DFT results

According to r²SCAN, Hf3C2O in No. 12 has a DOS within ~0.4 eV of EF of 0.225 states/eV per atom. At the PBEsol level, the PdF4 (100) surface in No. 43 (11.5 Å slab) shows an electron work function of 8.6 eV. According to HSE06, Br substituting for I (5-fold site) in CsCaI3 in Cmcm (1 in 18) has a calculated largest Eg near the Fermi energy of 4.628 eV and a calculated HOMO-LUMO gap of 4.628 eV. At the PET-OMat-S (machine-learned potential) level, the Sn2SiGe3 (100) surface in No. 119 (H-terminated 4.2 Å slab) shows a surface energy referenced to the bulk and molecular H2 of 0.249 J m-2. According to HSE06, a Zn dopant on a Cu site (Zn(Cu)) in Cu2AgI4 in No. 111 (sublattice concentration 1/8) (remark: doubtful: it includes the strain energy of another functional's geometry) has a substitution energy of -1.7 eV. According to PBEsol, Bi substituting for Ba in cubic BaZrO3 in Pm-3m (1 in 8) (remark: doubtful) has a net spin magnetisation per cell of 0.098 Bohr magnetons and a largest local magnetic moment (spin contribution) of 0.012 Bohr magnetons. At the PET-OMat-S (machine-learned potential) level, a neutral missing La atom (v(La)) in AgLaOSe in No. 129 (32-atom supercell, elemental reference states) shows an E_form of 9.1 eV. According to rMS-RPBEl, Al4GaAg2 in No. 166 has a DOS within ~0.4 eV of EF of 0.307 states/eV per atom.